First-principles data

Task: estimate the r²SCAN result for La2FePt3As4 [P-4m2].
Answer: DOS(EF) (with SOC) 0.46 per eV per atom

Q: What does r²SCAN give for RhIr [C2/m]?
A: The DOS(EF) (with SOC) is 0.96 per eV per atom and the cohesion energy calculated with SO coupling is 5.86 eV per atom.

Q: What does r²SCAN give for Ba2Pt3AuSn4 [P-4m2]?
A: The DOS(EF) (with SOC) is 0.49 per eV per atom.

Task: estimate the r²SCAN result for AuSc6Se3S2 [C2/m].
Answer: DOS(EF) (with SOC) 0.36 per eV per atom

Task: estimate the r²SCAN result for Ca2Zn2Sn3 [Cmcm].
Answer: DOS(EF) (with SOC) 0.26 per eV per atom

Q: What does r²SCAN give for Sc5ZrPt4 [P4/mmm]?
A: The DOS(EF) (with SOC) is 0.60 per eV per atom and the cohesion energy calculated with SO coupling is 5.64 eV per atom.

Task: estimate the r²SCAN result for Co2HfIn [Fm-3m].
Answer: DOS(EF) (with SOC) 0.27 per eV per atom

Q: What does r²SCAN+rVV10 give for NiAuBi4 [C2/c]?
A: The DOS(EF) (with SOC) is 0.57 per eV per atom.

Q: What does r²SCAN give for ScAuGe [P6_3mc]?
A: The DOS(EF) (with SOC) is 0.14 per eV per atom.

Q: What does r²SCAN give for Y2PtIn3 [Pmm2]?
A: The DOS(EF) (with SOC) is 0.49 per eV per atom.

Task: estimate the r²SCAN result for RhPt9Cu2 [P4/mmm].
Answer: DOS(EF) (with SOC) 0.94 per eV per atom and cohesion energy calculated with SO coupling 5.03 eV per atom

Q: What does r²SCAN give for Ca3Ir2Sn4 [C2/m]?
A: The DOS(EF) (with SOC) is 0.42 per eV per atom.

Q: What does r²SCAN give for Ta4Nb2Au3C3 [C2/c]?
A: The DOS(EF) (with SOC) is 0.51 per eV per atom.

Q: What does r²SCAN give for AcPdPt2Ga2 [P-3m1]?
A: The DOS(EF) (with SOC) is 0.34 per eV per atom.

Q: What does r²SCAN give for TaRh5 [Cmmm]?
A: The DOS(EF) (with SOC) is 0.73 per eV per atom and the cohesion energy calculated with SO coupling is 6.05 eV per atom.

Task: estimate the r²SCAN result for Sc4Co3Ir [Pmmm].
Answer: DOS(EF) (with SOC) 0.25 per eV per atom and cohesion energy calculated with SO coupling 5.05 eV per atom

Q: What does r²SCAN give for La2PtAu3 [Pmm2]?
A: The DOS(EF) (with SOC) is 0.60 per eV per atom.

Q: What does r²SCAN give for Ba2PtAu [Amm2]?
A: The DOS(EF) (with SOC) is 0.56 per eV per atom.

Q: What does r²SCAN give for MgPtCuZn [I-4m2]?
A: The DOS(EF) (with SOC) is 0.31 per eV per atom and the cohesion energy calculated with SO coupling is 3.50 eV per atom.

Task: estimate the r²SCAN result for Sr2Pd3GeSb4 [P-4m2].
Answer: DOS(EF) (with SOC) 0.34 per eV per atom

Q: What does r²SCAN give for W2Ir5Pd [Amm2]?
A: The DOS(EF) (with SOC) is 0.58 per eV per atom.

Q: What does r²SCAN give for MoCrPt6 [P4/mmm]?
A: The DOS(EF) (with SOC) is 0.74 per eV per atom.

Q: What does r²SCAN+rVV10 give for Tl2InPaS4 [P2/m]?
A: The DOS(EF) (with SOC) is 0.23 per eV per atom.

Q: What does r²SCAN give for Ca2Ir3Ga [R-3m]?
A: The DOS(EF) (with SOC) is 0.85 per eV per atom.

Q: What does r²SCAN give for NiIr5 [Pmmn]?
A: The DOS(EF) (with SOC) is 1.19 per eV per atom and the cohesion energy calculated with SO coupling is 6.06 eV per atom.

Q: What does r²SCAN give for Ta6Mo5Fe [Immm]?
A: The DOS(EF) (with SOC) is 0.57 per eV per atom.

Q: What does r²SCAN give for MoNi2Pt2 [C2/m]?
A: The DOS(EF) (with SOC) is 0.78 per eV per atom.

Q: What does r²SCAN+rVV10 give for TlPbH2Cl8 [P-1]?
A: The DOS(EF) (with SOC) is 0.14 per eV per atom.

Task: estimate the r²SCAN result for La2Pt3Si [Pmm2].
Answer: DOS(EF) (with SOC) 0.52 per eV per atom and cohesion energy calculated with SO coupling 5.81 eV per atom

Task: estimate the r²SCAN result for Sr2Ni3CuSb4 [P-4m2].
Answer: DOS(EF) (with SOC) 0.46 per eV per atom

Q: What does r²SCAN give for Ta2Nb3Fe [Cmmm]?
A: The DOS(EF) (with SOC) is 0.86 per eV per atom and the cohesion energy calculated with SO coupling is 6.41 eV per atom.

Q: What does r²SCAN give for La4IrPt [C2/c]?
A: The DOS(EF) (with SOC) is 1.03 per eV per atom and the cohesion energy calculated with SO coupling is 5.23 eV per atom.